compound	symmetry	case	functional	result	lab value
Si2W	C2/m	(1 5 -1) face	PBEsol	surface energy σ 2.26 J m-2	-
K4Mo2O6S2·3H2O	C2/c	-	r²SCAN	bulk modulus B_0 23 GPa	-
Mg3Cr2O8	Cmce	-	r2SCAN+U	magnetization M 0.15 μB/atom	-
fluorite-type CoSi2	Fm-3m	-	PBEsol	shear modulus G 75 GPa; modulus of elasticity 201 GPa	Young's modulus = 160 GPa
Mg2O4Sn	P4122	-	HSE06	calculated min. direct gap 4.86 eV; bandgap calculated with spin–orbit coupling (SOC) 4.75 eV	-
RhSbTe	Pnma	-	r²SCAN	density 8.10 g/cm3; ΔE vs. competing phases 106 meV/atom; cohesive energy 3.87 eV per atom; density of states at the Fermi energy 0.28 per eV per atom	RhSbTe (pyrite type): density = 8.96 g/cm³ (298 K, X-ray density)
Cu2Ta4O11	C2/c	-	r2SCAN+U	density 8.17 g/cm3; ΔE vs. competing phases 22 meV/atom	-
Hf3NOs2W	Fd-3m	-	r²SCAN	density 16.62 g/cm3; cohesive energy 7.81 eV per atom; density of states at the Fermi energy 0.405 per eV per atom	-
Hf2O6Sn	Pbcn	-	HSE06	formation energy from the elements -2.96 eV per atom	-
Ca16Ir	Im-3m	-	r²SCAN	formation energy from the elements -0.07 eV per atom	-
Si4TeSe7	P2	-	HSE06	calculated VBM–CBM gap 2.90 eV	-
KLaNb4O12	Amm2	-	HSE06	calculated VBM–CBM gap 3.45 eV	-
Cu2Ti3Ta2O13	C2/c	-	r2SCAN+U	shear modulus G 81 GPa; modulus of elasticity 212 GPa	-
Ti6BS13Cl	R3	-	HSE06+D3	V/N 20.1 A^3/atom	-
C3Hf2N3TaZr3	P2/m	-	r²SCAN	density 10.23 g/cm3; ΔE vs. competing phases 27 meV/atom; cohesive energy 7.71 eV per atom; density of states at the Fermi energy 0.26 per eV per atom	-
AsMg3N	P63/mmc	-	r2SCAN+rVV10	V/N 15.1 A^3/atom	-
OSc2Y2	P4/mmm	(1 0 0) face	r2SCAN+rVV10	surface energy σ 1.23 J m-2	-
B5Ir3Ni3	Cmcm	-	r²SCAN	V/N 9.6 A^3/atom	-
C8Sc3Zr6	R3	-	r²SCAN	formation energy from the elements -0.86 eV per atom	-
SnO2	Pnma	-	r2SCAN+rVV10	formation energy from the elements -1.84 eV per atom	SnO2 (tetragonal, P42/mnm): formation enthalpy = -580.7 kJ/mol (298 K)
Ca2HgSn	Fm-3m	-	HSE06	calculated min. direct gap 0.18 eV; bandgap calculated with spin–orbit coupling (SOC) 0.05 eV	-
CsSc2Se4	R-3m	-	r2SCAN+rVV10	density 4.10 g/cm3; ΔE vs. competing phases 108 meV/atom; cohesive energy 4.56 eV per atom; density of states at the Fermi energy 0.35 per eV per atom	-
Na3LiP4O12	C2	-	r²SCAN	magnetization M 0.00 μB/atom	-
MgMnSiO4	Pnma	element: Mn	PBEsol+U+V (U and V by linear response)	maximum atomic moment m_max within PBEsol+U+V 4.23 μ_B	-